{"compound": "a-InGaZnO₄ obtained at a quenching rate of 3 K ps⁻¹", "system": "O atom (neighbours Ga at 1.87 Å (which has 4 O), Ga at 1.98 Å (5 O), In at 2.16 Å (5 O); 2.53 Å from the defect) at interstitial H (charge 0; as H on metal; nearest metals In at 2.0 Å, Ga at 2.1 Å, Ga at 2.7 Å, Ga at 2.7 Å and In at 2.8 Å)", "method": "LAK on r2SCAN geometries", "remark": "a learned potential made the glass; the structure isn't a minimum in HSE06; this form is never the stable one in HSE06", "isotropic hyperfine interaction constant of the ¹⁷O nucleus [MHz]": -14.3, "¹⁷O hyperfine coupling A_xx (smallest-magnitude principal value) [MHz]": 0.1, "¹⁷O hyperfine principal value (intermediate in magnitude) [MHz]": 0.7, "largest-magnitude ¹⁷O A-tensor principal component [MHz]": -43.8}